Computed values

orthorhombic In4HgSe3 (Pmn21), (010) facet, 8.0 Å film by HSE (remark: doubtful: it includes the strain energy of another functional's geometry) -> surface energy 0.21 J/m2
tetragonal scheelite LuNbO4, (001) facet, 5.4 Å film by r²SCAN -> surface energy 1.00 J/m2
CrSi (P4/nmm), (100) surface, 10.5 Å film by r2SCAN+SOC (remark: doubtful) -> surface energy 2.15 J/m2
tetragonal YNbSi (I4/mmm), (100) facet, 3.9 Å film by HISS (remark: doubtful: it includes the strain energy of another functional's geometry) -> surface energy 1.91 J/m2
monoclinic Pd7Al3 (C2/m), (110) facet, 3.9 Å film by MACE-MPA-0 (machine-learned potential) -> surface energy 1.52 J/m2
orthorhombic In2Sn5 (Immm), (010) facet, 11.2 Å film by HSE12 (remark: doubtful: it includes the strain energy of another functional's geometry) -> surface energy 0.35 J/m2
tetragonal Zr2TiSi2 (P4/mbm), (100) facet, 13.6 Å film by PET-OMAD-S (machine-learned potential) -> surface energy 2.35 J/m2
monoclinic Y3Cu4Si2 (C2/m), (001) facet, 7.7 Å film by HSE (remark: doubtful: it includes the strain energy of another functional's geometry) -> surface energy 1.19 J/m2
rhombohedral VPd2Au (R3m), (11-20) facet, 4.1 Å film by r²SCAN -> surface energy 1.66 J/m2
hexagonal SrAuBi (P-6m2), (11-20) facet, 14.3 Å film by PET-OMat-S (machine-learned potential) -> surface energy 0.49 J/m2
PdSe (R3m), (11-20) surface, 21.2 Å film by GGA-PBEsol -> surface energy 0.57 J/m2
Sc4Au2CuGa (R-3m), (11-20) surface, 7.0 Å film by r²SCAN -> surface energy 1.26 J/m2
orthorhombic La5PAs4 (Immm), (010) facet, 12.2 Å film by GGA-PBEsol -> surface energy 0.66 J/m2
monoclinic Pd4Au2Cu5 (C2/m), (100) facet, 12.8 Å film by OFR2 (remark: doubtful: it includes the strain energy of another functional's geometry) -> surface energy 1.73 J/m2
rhombohedral Sc4IrCo2 (R-3m), (0001) facet, 14.2 Å film by optPBE-vdW (remark: doubtful: it includes the strain energy of another functional's geometry) -> surface energy 1.10 J/m2
BaRu2O6 (Pbam), (100) surface, 12.0 Å film by r²SCAN -> surface energy 0.88 J/m2